Task: estimate the r²SCAN result for a magnesium–vacancy defect pair (Mg_{Zn}–V_{In}) in GaInO4Zn [P2/m, no. 10] (with an ordered cation distribution, In sublattice site surrounded by 6 O at 2.19 Å on average, net spin moment 2 μB when the charge is -1 and 1 μB when it is -2) (remark: the same atoms are lower as another defect; such values missed their lab check).
Answer: energy of the effective phonon mode at charge -1, 1D configuration coordinate for the -1/-2 transition 22 meV, Franck–Condon energy EFC in final charge state -2, from the ground-state geometry of initial charge state -1 0.53 eV, Huang–Rhys S of the final charge state -2 after a vertical transition at the geometry of charge state -1 15, energy of the effective phonon mode at charge -2, 1D configuration coordinate for the -1/-2 transition 24 meV and emission linewidth at 0 K for electron capture by the -1 charge state 0.37 eV

Q: What does DD-r2SCAN give for In on Al's site in alpha-Al2O3 [R-3c] (net spin 1 μB at charge +1 and 0 μB at charge 0) (remark: such values missed their lab check)?
A: The energy of the effective phonon mode at charge +1, 1D configuration coordinate for the +1/0 transition is 52 meV, the Franck–Condon energy EFC in final charge state 0, from the ground-state geometry of initial charge state +1 is 1.61 eV, the Huang–Rhys S of the final charge state 0 after a vertical transition at the geometry of charge state +1 is 24, the energy of the effective phonon mode at charge 0, 1D configuration coordinate for the +1/0 transition is 59 meV and the emission linewidth at 0 K for electron capture by the +1 charge state is 0.79 eV.

Q: What does r²SCAN give for Al on Hf's site next to a vacancy of O in monoclinic HfO2 [P21/c] (on the O site with 3 Hf neighbours at a mean 2.08 Å, net spin 1 μB at charge +2 and 0 μB at charge +1, in a metastable form at charge +1) (remark: one charge would lose its carrier to a band; such values missed their lab check)?
A: The energy of the effective phonon mode at charge +2, 1D configuration coordinate for the +2/+1 transition is 19 meV, the Franck–Condon energy EFC in final charge state +1, from the ground-state geometry of initial charge state +2 is 1.42 eV, the Huang–Rhys S of the final charge state +1 after a vertical transition at the geometry of charge state +2 is 42, the energy of the effective phonon mode at charge +1, 1D configuration coordinate for the +2/+1 transition is 30 meV and the emission linewidth at 0 K for electron capture by the +2 charge state is 0.51 eV.

Q: What does r²SCAN give for a zinc–vacancy defect pair (Zn_{In}–V_{In}) in bixbyite In2O3 [Ia-3, no. 206] (In sites with 6 O ligands, mean bond length 2.18 Å, and 6 O ligands, mean bond length 2.19 Å, net spin moment 4 μB when the charge is +2 and 3 μB when it is +1) (remark: the same atoms are lower as another defect; the spin is unsure; one charge would lose its carrier to a band; such values missed their lab check)?
A: The energy of the effective phonon mode at charge +2, 1D configuration coordinate for the +2/+1 transition is 18 meV, the Franck–Condon energy EFC in final charge state +1, from the ground-state geometry of initial charge state +2 is 0.35 eV, the Huang–Rhys S of the final charge state +1 after a vertical transition at the geometry of charge state +2 is 8.7, the energy of the effective phonon mode at charge +1, 1D configuration coordinate for the +2/+1 transition is 23 meV and the emission linewidth at 0 K for electron capture by the +2 charge state is 0.32 eV.